DFT results

## CdMg3S2Se2 [Cmm2, orthorhombic]
PET-OMat-S (machine-learned potential) results
compression modulus: 49 GPa

## body-centered cubic Nb(001) surface, 6.6 Å thin film
rev-vdW-DF2 results
WF: 3.76 eV
measured: work function 4.02 eV (bcc, single crystal, (001) face)

## RuIr(110) surface [P4/mmm, tetragonal], 9.6 Å thin film
GGA-PBE results
surface energy per unit area: 3.09 J/m^2

## collapsed tetragonal CaFe2As2(100) surface, 3.9 Å thin film
optB88-vdW results
remark: doubtful: it includes the strain energy of another functional's geometry
surface energy per unit area: 1.39 J/m^2

## Ge2BiSbS5 [Cm, monoclinic]
GGA-PBEsol results
directional harmonic mean hole mass ⟨1/m_h*⟩⁻¹: 0.319 m0

## ordered In0.4Ga0.6As [Cm, monoclinic]
GGA-PBEsol results
unit cell dimension a: 7.141 Å
unit-cell parameter b: 4.124 Å
lattice parameter c: 17.05 Å

## Ni2PtFe3 [C2/m, monoclinic]
GGA-PBE results
atomic volume: 12.3 Å³ per atom

## B1 PbS(001) surface, 12.0 Å thin film
LDA results
remark: doubtful: it includes the strain energy of another functional's geometry
surface energy per unit area: 0.28 J/m^2

## TaTi2NbO8 [Pmmm, orthorhombic]
GGA-PBEsol results
remark: doubtful: the cell and its end members may not have kept one structure
ΔE_mix vs. Pmmm TaNb3O8 and Pmmm TaTi3O8: -14.00 meV/atom

## HfTa2C3 [Immm, orthorhombic], neutral carbon vacancy defect (Vac_C) (site 1 of 2), 30-atom supercell, elemental reference states
PET-MAD-S 1.6 (machine-learned potential) results
ΔE_f: 1.05 eV

## θ-CuGa2, biaxially strained by -0.75% in the (001) plane
LDA results
DOS near E_F (about ±0.4 eV): 0.264 states/eV per atom

## NbAsP [C2/m, monoclinic], chlorine-for-phosphorus substitution (Cl_P), 1 out of 12
GGA-PBEsol results
DOS near E_F (about ±0.4 eV): 0.232 states/eV per atom